| crystal | symmetry | case | method | result |
|---|---|---|---|---|
| La2AuCu | No. 31 | (1 1 0) surface, film 7.9 angstroms in thickness | optB86b-vdW | electron work function 3.16 eV |
| ZrSnS3Se | Pmn21 | sheet, 1 layer | rVV10 | E_f -0.88 eV atom⁻¹ |
| Mg3La4Sc | - | (110) surface slab, ≈11-Å-thick layer | DFT (PBEsol) | electron work function 3.02 eV |
| FePt5 | No. 12 | - | SCAN+rVV10 | average DOS within approximately ±0.4 eV of the Fermi level 0.857 states/eV per atom; spin polarization near E_F -14.02 %; max. atomic spin moment m_s 3.466 μB |
| W6Ni7 | R-3m | - | r2SCAN+rVV10 | E_f 0.01 eV atom⁻¹ |
| Cu3VSe3S | No. 160 | - | MACE-MPA-0+D3(BJ) (machine-learned potential) | shear sound speed (polycrystalline) 2.255 km/s; Debye temperature from elastic constants 273.5 K |
| CsCu4S3 | No. 123 | - | rev-vdW-DF2 | average DOS within approximately ±0.4 eV of the Fermi level 0.504 states/eV per atom |
| HfRuPdGa | No. 119 | - | DFT (LDA) | average DOS within approximately ±0.4 eV of the Fermi level 0.329 states/eV per atom |